First-principles data

Calculations on wurtzite ZnS [P63mc] with r2SCAN yield a length of lattice vector a of 3.807 Å and a cell parameter along the c axis of 6.247 Å. When it is measured, a = 3.811, c = 6.234 Å (wurtzite, artificial material, X-ray diffraction).